HSE06-D3(BJ)//r²SCAN+rVV10 predicts that the reaction Hf* + F* + HCOOH(g) → Hf(HCOO)* + HF(g) at a top Hf atom (originally bonded to 6 F) on HfF₄ in the amorphous phase (1.39 nm² slab cell) (remark: not checked against measurements; one site of one small amorphous model) has a reaction energy of the ligand's uptake of -0.33 eV.
r²SCAN gives an O atom (bonded to 3 Ga at 1.82 to 1.88 Å) in amorphous ternary oxide containing gallium and zinc in a mole ratio of 1 to 1 (defect-free quenched configuration #2) (remark: such values missed their lab check; a learned potential made the glass) a quadrupole coupling C_Q of ¹⁷O of 6.10 MHz and a field-gradient asymmetry η of 0.34.
B3LYP-D4/C-PCM gives the first transition state in the aqueous cleavage of the Si-N bond of Si(OH)3-NH2 (a cluster model of silicon nitride) by water (2 further explicit waters, in pure water, associative path; at this point: Si-O forms and 2 H transfers) a Si-N distance (bond to the leaving group) of 1.933 Å, a magnitude of the imaginary frequency of 1005 cm-1, a Si-O distance (forming bond) of 1.962 Å and an angle between the forming bond and the bond to the leaving group of 177 degrees.
r²SCAN ΔSCF predicts that the O vacancy complexed with Al-site Mg in α-aluminium oxide (R-3c) (charge +1, atom: Mg with 5 O at 1.91 to 2.06 Å, part of the defect) (remark: such values missed their lab check, which had only other elements; the frozen core may make Mg's shifts 10 to 20% too large) has a core-level Mg 2p binding-energy shift (relative to Mg on Al's site at charge -1) of 1.41 eV, an initial-state part of the Mg 2p shift (relative to Mg on Al's site at charge -1) of 1.42 eV and a final-state (screening) part of the Mg 2p shift (relative to Mg on Al's site at charge -1) of -0.01 eV.